First-principles data

HSE06 hybrid DFT run on Y2TiCoSi2 (P-4m2) finished: calculated bandgap = 0.00 eV
GGA-PBEsol run on Cs₂InBiI₆ (R3, #146), +1.5% shear, axes [11̄00] and [0001] (remark: doubtful: the cells may differ in a second way, such as a distortion that only some of them made, so their differences needn't come from the stated change) finished: calculated bandgap = 0.42 eV
evGW0@PBEsol run on SnPtS2Se2 (Pm) finished: calculated bandgap = 1.01 eV
vdW-DF2 run on CSi₇ (R3̄m, #166) finished: calculated bandgap = 0.00 eV